[r2SCAN] Mg2BN2Br, thin (010)-oriented layer, thickness ≈ 10 Å: electron affinity χ = 2.54 eV
[HSE06] Cr2O3, thin (010)-oriented layer, ca. 8 Å thick, outermost chromium exchanged for aluminum: electron affinity χ = 3.14 eV
[r2SCAN+rVV10] CoSBr [C2/m, monoclinic], atomically thin sheet, layer count 2: electron affinity χ = 4.92 eV
[PBEsol] Mg3SSe2 [Immm], (010) surface, 10.7 Å film: electron affinity χ = 3.16 eV
[HSE06] GaSF, sheet (remark: doubtful): electron affinity χ = 3.20 eV
[PBEsol] (11-20) Al3GaN3As surface [P3m1, trigonal], 8.2 Å thick: electron affinity χ = 4.08 eV
[HSE06] SnPb2S3, thin (100)-oriented layer, ~8 Å slab cut parallel to the {110} planes of the cubic parent structure: electron affinity χ = 3.12 eV
[r2SCAN] Cs2NaTiBr6 [Fm-3m], (110) surface, 11.5 Å film: electron affinity χ = 4.53 eV
[rev-vdW-DF2] γ-H4NBr, atomically thin sheet, layer count 2: electron affinity χ = 3.05 eV
[HSE06] (10-10) RhLiSe2 surface [P-3m1, trigonal], 6.5 Å thick: electron affinity χ = 5.15 eV
[r2SCAN] InLiI4O12, germanium atom occupying an iodine lattice site (site 2 of 2) in a sheet, site fraction 1/8 (remark: doubtful): electron affinity χ = 6.34 eV
[r2SCAN] (11-20) ScCsGeBr6 surface [P312, trigonal], 7.0 Å thick: electron affinity χ = 3.49 eV
[r2SCAN] (100) InCaO2Cl surface [C2/m, monoclinic], 16.2 Å thick: electron affinity χ = 4.07 eV
[HISS+SOC] (100) TlCs2Cl5 surface [I4mm, tetragonal], 15.4 Å thick: electron affinity χ = 4.33 eV
[r2SCAN+D3(BJ)] InClBr2 [P1, triclinic], atomically thin sheet, 1L: electron affinity χ = 4.00 eV
[PBEsol] KTlCl4 [I41/a], (001) surface, 7.5 Å film: electron affinity χ = 4.99 eV
[HSE06] GaF3, (10-10) film, about 7 Å thick, with Br for the outermost F: electron affinity χ = 3.71 eV
[LDA] (100) CdAs2 surface [P41212, tetragonal], 8.4 Å thick: electron affinity χ = 4.54 eV
[LDA] (010) Zn3SSe2 surface [Cc, monoclinic], 11.8 Å thick: electron affinity χ = 4.30 eV
[r2SCAN] (110) HgSr2Ge surface [Fm-3m, cubic], 10.9 Å thick: electron affinity χ = 2.71 eV
[PBEsol] SiAsS, neutral arsenic-on-sulfur antisite defect in a sheet, 36-atom supercell: electron affinity χ = 5.00 eV
[r2SCAN+D3(BJ)] (100) CuNaF3 surface [Pnma, orthorhombic], 11.1 Å thick: electron affinity χ = 5.63 eV
[PBEsol] (10-11) ilmenite-type MgGeO3 surface, 16.4 Å thick: electron affinity χ = 3.41 eV
[r2SCAN] (110) Sb6S2Te7 surface [C2/m, monoclinic], 8.2 Å thick: electron affinity χ = 4.45 eV
[HISS] (100) PbSr4S5 surface [I4/mmm, tetragonal], 8.4 Å thick: electron affinity χ = 2.28 eV
[HSE06] (010) KCsC2 surface [Pnma, orthorhombic], 8.8 Å thick: electron affinity χ = 0.73 eV
[HSE06] HCdOF, thin (010)-oriented layer, slab thickness of about 11 Å, indexed in the ordered cell, F atoms nearest the surface replaced with Cl: electron affinity χ = 4.76 eV
[vdW-DF3-opt1] (010) Zn3BeSeTe3 surface [Cm, monoclinic], 8.3 Å thick: electron affinity χ = 3.63 eV
[PBEsol] (11-20) Li6AsSb surface [P-6m2, hexagonal], 11.2 Å thick: electron affinity χ = 3.44 eV
[HISS] (11-20) AlIn2N3 surface [P-3m1, trigonal], 6.3 Å thick: electron affinity χ = 4.92 eV
[TASK] (110) CoCaLiH6 surface [F-43m, cubic], 7.1 Å thick: electron affinity χ = 2.30 eV
[PBE0@PBE] GaSe, arsenic atom occupying a selenium lattice site in a sheet, site fraction 1/18: electron affinity χ = 4.88 eV